[r2SCAN+rVV10] adsorbate-free Ru(0001), N atom (bonded to Ru of the surface) of reacted NF3 (split into N (on Ru) and 3 × F (on Ru)), coverage 0.99 per nm² (remark: other products may be lower): distance from adsorbate N to the bonded surface Ru atom = 1.62 Å, height h above the top non-H atom of the adsorbate-free slab = 2.1 Å